Crystal  Case  Theory  Remark  Result
fluorinated monoclinic HfO2(001), with 7.6 bridging F per nm²  N atom (bonded to N) of intact adsorbed N2O, coverage 0.95 per nm²  PBEsol ΔSCF on r2SCAN+rVV10 geometries  its lab check passed, but had no case like this; one of several forms of this termination; the surface is metastable, as it has a lower form; less sure, as electrons probably drifted into a level that the hole pulls down  BE(N 1s) relative to E_vac of the surface prior to adsorption (single-line experimental calibration) 407.94 eV
α-cristobalite SiO2(101) with 4.9 single silanols per nm²  N atom (in C6H17N3Zr; bonded to 2 C and Zr; N-C 1.44 to 1.45 Å, N-Zr 2.04 Å; one of 2 alike) of the adsorbed product of the step O-Zr(NMe2)3* + H → O-Zr(NMe2)2(NMeCH2)* + H2 (earlier: Zr(NMe2)4 binds at O-H and loses NMe2 as HNMe2), coverage 0.61 per nm²  HSE06 ΔSCF on r2SCAN+rVV10 geometries  its lab check passed, but had no case like this; the product may have lower forms  BE(N 1s) relative to E_vac of the surface prior to adsorption (single-line experimental calibration) 403.12 eV
TiN(111) with NH adsorbed at 100% of the lattice positions that the next N atoms would occupy  surface N atom (bonded to H and 3 Ti, and to Hf of the adsorbate; donating an H bond to F; level with the adsorbate-free surface's top heavy atom; one of 3 alike) beside intact adsorbed HfF4, 1.08 nm⁻² coverage  PBEsol ΔSCF on r2SCAN+rVV10 geometries  its lab check passed, but had no case like this; an idealized termination  N 1s core-level binding energy relative to EF (calibrated against one experimental peak) 396.87 eV; EB(N 1s) − EB(substrate N 1s) -0.56 eV